Computed values

At the HSE06 hybrid DFT level, Hf substituting for In, with H added, near the a-Al2O3/a-In3GaZn2O8 interface (2.4 Å into the amorphous In3GaZn2O8 from interface 1) (remark: one site in one model; not checked against measurements) shows a passivation reaction energy referenced to H2 molecules, with the Fermi level at mid-gap of amorphous In3GaZn2O8 (negative = exothermic) of -1.88 eV.
According to r2SCAN meta-GGA, an O vacancy plus 2 H near the a-SiO2/a-InGaZnO4 heterointerface, model 2 (1.7 Å into the amorphous SiO2 from interface 1) (remark: one site in one model; includes a wider rearrangement of the stack; the passivant doesn't stay bonded at the defect; an unsure charge correction; its depth differs with its charge; not checked against measurements) has a passivation reaction energy referenced to H2 molecules, with the Fermi level at mid-gap of amorphous InGaZnO4 (negative = exothermic) of -3.50 eV.
According to HISS, a Ge dangling bond (backed by two Si and one Ge) with added H near the interface of SiO2 on relaxed Si0.5Ge0.5(001) (0.5 Å into the Si0.5Ge0.5 from interface 2) (remark: one site in one model; a lower structure may be missing; the same calculation in HSE06 missed its lab check) has a passivation energy ΔE_pass w.r.t. molecular H2 at EF − E_VBM = Eg/2 in Si0.5Ge0.5 (< 0 if exothermic) of -0.95 eV.
At the HISS level, a Se vacancy with added H near the interface of amorphous HfO2 on monolayer WSe2 (1.6 Å into the monolayer WSe2 from interface 1) (remark: one site in one model; not checked against measurements) shows a passivation reaction energy (negative if exothermic) exchanging atoms with H2 molecules (Fermi level at mid-gap of monolayer WSe2) of -0.41 eV.
According to HISS, a regular C-C bond with added 2 H near the interface of SiO2 on the polar faces of 4H-SiC (model 4) (1.1 Å into the 4H-SiC from interface 1, the Si face, (0001), of 4H-SiC against SiO2) (remark: one site in one model; the defect moves or rebonds away from this site; not checked against measurements) has a passivation energy E_pass vs. H2 molecules at EF = Ev + Eg/2 of 4H-SiC (exothermic if negative) of -0.32 eV.
According to HISS, an N dangling bond (backed by two Si and one Ga) with added H near the interface of Si3N4 on the polar faces of GaN (1.4 Å into the amorphous Si3N4 from interface 1, the Ga face, (0001), of GaN against Si3N4) (remark: one site in one model; a lower structure may be missing; not checked against measurements) has a passivation energy ΔE_pass w.r.t. molecular H2 at EF − E_VBM = Eg/2 in GaN (< 0 if exothermic) of -1.75 eV.
According to HISS, Al substituting for Ga, with H added, near the a-HfO2/a-InGa3Zn2O8 interface (3.0 Å into the amorphous InGa3Zn2O8 from interface 1) (remark: one site in one model; not checked against measurements) has a passivation reaction energy referenced to H2 molecules, with the Fermi level at mid-gap of amorphous InGa3Zn2O8 (negative = exothermic) of -2.33 eV.
According to r2SCAN meta-GGA, a near-interface Si dangling bond (Ge, O and Si back bonds) with extra H in HfO2/SiO2/Si0.5Ge0.5(001) (Si0.5Ge0.5 strained to Si) (0.6 Å into the Si0.5Ge0.5 from interface 1, the upper (001) face of Si0.5Ge0.5 against SiO2) (remark: one site in one model; a lower structure may be missing; the same calculation in HSE06 missed its lab check) has a passivation energy ΔE_pass w.r.t. molecular H2 at EF − E_VBM = Eg/2 in Si0.5Ge0.5 (< 0 if exothermic) of -1.22 eV.
At the r2SCAN meta-GGA level, a Si dangling bond (backed by two Ge and one Si) with added H near the interface of HfO2/SiO2 on Si0.75Ge0.25(001) strained to Si (0.6 Å into the Si0.75Ge0.25 from interface 4, the lower (001) face of Si0.75Ge0.25 against SiO2) (remark: one site in one model; a lower structure may be missing; the same calculation in HSE06 missed its lab check) shows a passivation energy ΔE_pass w.r.t. molecular H2 at EF − E_VBM = Eg/2 in Si0.75Ge0.25 (< 0 if exothermic) of -1.00 eV.
At the HISS level, Ga on In's site with added H near the interface of amorphous HfO2 on amorphous In2O3 (3.1 Å into the amorphous In2O3 from interface 1) (remark: one site in one model; not checked against measurements) shows a passivation reaction energy referenced to H2 molecules, with the Fermi level at mid-gap of amorphous In2O3 (negative = exothermic) of -2.46 eV.
According to HISS, a Si dangling bond (backed by two N and one O) with added H near the interface of Si4O5N2 on Si(001) (4.1 Å into the amorphous Si4O5N2 from interface 1) (remark: one site in one model; a lower structure may be missing; not checked against measurements) has a passivation energy relative to H2 molecules (negative if exothermic) with the Fermi level at Si midgap of -0.77 eV.
At the r2SCAN meta-GGA level, N substituting for O, with H added, near the a-HfO2/a-InGaZn4O7 interface (0.5 Å into the amorphous InGaZn4O7 from interface 1) (remark: one site in one model; the passivant doesn't stay bonded at the defect; its depth differs with its charge; not checked against measurements) shows a passivation reaction energy referenced to H2 molecules, with the Fermi level at mid-gap of amorphous InGaZn4O7 (negative = exothermic) of -1.97 eV.